At the rev-vdW-DF2 level, Cl diffusion along the coincidence interface of Ir(111) with two sheets of graphene (matched at 13:16 surface cells, rotated by 13.9°, graphene strained by -0.5% and -0.5%) (remark: the same calculation in r2SCAN missed its lab check; an idealized interface) shows a migration barrier of the pair of substitutional Cl and a vacancy on Ir sites (along [-101]) of 1.95 eV, a migration barrier of the pair of substitutional Cl and a vacancy on Ir sites (along [1-21]) of 1.95 eV, a migration barrier of the Cl interstitial or interstitialcy (along [-101]) of 0.59 eV and a migration barrier of the Cl interstitial or interstitialcy (along [1-21]) of 0.59 eV.